r2SCAN meta-GGA predicts that Hf2TiN2 (R-3m) (on the lattice of Hf2ZrN2) has an electron-phonon resistivity at 300 K of 90 micro-ohm cm.
DFT (PBEsol) gives Y3LiAl3Ge2 (P-62m, #189) an electron-phonon resistivity at 300 K of 34 micro-ohm cm.
r2SCAN meta-GGA gives Sc4SnN2Se (P-6m2) (on the lattice of Sc4SnC2Se) an electron-phonon resistivity at 300 K of 41 micro-ohm cm.
DFT (PBEsol) gives TiNbC2 (P-6m2, #187) an electron-phonon resistivity at 300 K of 15 micro-ohm cm.
r2SCAN meta-GGA predicts that LaOs2B2 (Fddd, #70) has an electron-phonon resistivity at 300 K of 39 micro-ohm cm.
r2SCAN meta-GGA gives Zr2MoRu (Fm-3m) an electron-phonon resistivity at 300 K of 13 micro-ohm cm.
DFT (PBEsol) gives CaRu2Ge2 (I4/mmm, #139) an electron-phonon resistivity at 300 K of 29 micro-ohm cm.
r2SCAN meta-GGA gives AgTaWMo (Cmm2, #35) an electron-phonon resistivity at 300 K of 22 micro-ohm cm.
r2SCAN meta-GGA predicts that Mg2ScCu (F-43m, #216) (cell parameters taken from Mg2ScPd) has an electron-phonon resistivity at 300 K of 21 micro-ohm cm.
DFT (PBEsol) gives TaCu2Al (P4/mmm, #123) an electron-phonon resistivity at 300 K of 30 micro-ohm cm.
DFT (PBEsol) gives V3Mo3Al2C4 (P3m1, #156) an electron-phonon resistivity at 300 K of 60 micro-ohm cm.
r2SCAN meta-GGA gives ScRh2Si2 (I4/mmm, #139) an electron-phonon resistivity at 300 K of 18 micro-ohm cm.
r2SCAN meta-GGA predicts that TiWPtAl5 (Pmm2, #25) has an electron-phonon resistivity at 300 K of 53 micro-ohm cm.
DFT (PBEsol) gives WP2 (Cmc21) (+4.5% shear strain between [010] and [100]) an electron-phonon resistivity at 300 K of 37 micro-ohm cm.
r2SCAN meta-GGA predicts that HfTiCN (I41md, #109) (cell parameters taken from HfZrCN) has an electron-phonon resistivity at 300 K of 49 micro-ohm cm.
DFT (PBEsol) predicts that YNiSi (P4/nmm, #129) has an electron-phonon resistivity at 300 K of 66 micro-ohm cm.